DFT results

calcium platinum arsenide CaPtAs (P-6m2), (11-20)-oriented surface, film 4.2 angstroms in thickness
functional: DFT (r2SCAN)
surface energy: 0.98 J/m²

Ti-Pd-In compound Ti3Pd4In2 (P-3m1), (10-10)-oriented surface, film 15.4 angstroms in thickness
functional: MACE-MPA-0 (machine-learned potential)
surface energy: 1.41 J/m²

CrB-type VB (Cmcm), (100) surface, 6.0 Å film
functional: hybrid DFT (HSE06)
remark: doubtful: it includes the strain energy of another functional's geometry
surface energy: 4.81 J/m²

potassium uranium oxide K2UO4 (I4/mmm), (001)-oriented surface, film 19.8 angstroms in thickness
functional: r2SCAN+D3(BJ)-ATM
surface energy: 0.32 J/m²

Zr-Rh-Ni compound Zr2RhNi6 (C2/m), (001)-oriented surface, film 18.0 angstroms in thickness
functional: DFT (r2SCAN)
surface energy: 2.34 J/m²

TiTaMo3 (Fmm2), (010) surface, 6.8 Å film
functional: hybrid DFT (HSE06)
remark: doubtful: it includes the strain energy of another functional's geometry
surface energy: 2.84 J/m²

Sc-Zr-Cu compound ScZr3Cu4 (P4/mmm), (110)-oriented surface, film 4.5 angstroms in thickness
functional: r2SCAN+SOC
remark: doubtful: it includes the strain energy of another functional's geometry
surface energy: 1.59 J/m²

palladium germanide Pd2Ge3 (Pnma), (001)-oriented surface, film 6.3 angstroms in thickness
functional: DFT-PBEsol
surface energy: 1.12 J/m²

V2GaC (R-3m), (11-20) surface, 5.8 Å film
functional: PET-MAD-S 1.6 (machine-learned potential)
surface energy: 2.73 J/m²

Ni-Ag-Cu-Al compound NiAgCu2Al6 (P3m1), (11-20)-oriented surface, film 4.1 angstroms in thickness
functional: r2SCAN+rVV10
surface energy: 1.37 J/m²

CoPt (P4/nmm), (001) surface, 14.4 Å film
functional: hybrid DFT (HSE06)
remark: doubtful: it includes the strain energy of another functional's geometry
surface energy: 0.66 J/m²

CoNiCu6 (R3m), (11-20) surface, 5.0 Å film
functional: EAM (force field)
surface energy: 1.83 J/m²

gadolinium platinum germanide GdPt2Ge2 (P4/nmm), (100)-oriented surface, film 4.3 angstroms in thickness
functional: hybrid DFT (HSE06)
remark: doubtful: it includes the strain energy of another functional's geometry
surface energy: 1.13 J/m²

In4AlAsSb4 (Imm2), (100) surface, 9.0 Å film
functional: vdW-DF
remark: doubtful: it includes the strain energy of another functional's geometry
surface energy: 0.43 J/m²

cobalt tungsten phosphide CoWP2 (P6_3/mmc), (11-20)-oriented surface, film 8.2 angstroms in thickness
functional: N12
surface energy: 2.69 J/m²

chalcopyrite CuBSe2(110) surface, film 3.7 angstroms in thickness
functional: DFT (r2SCAN)
surface energy: 0.22 J/m²